Task: estimate the r2SCAN+rVV10 result for C₁₈H₁₇IO₃ [P2₁].
Answer: calculated smallest direct gap 1.94 eV and calculated band gap with SOC 1.91 eV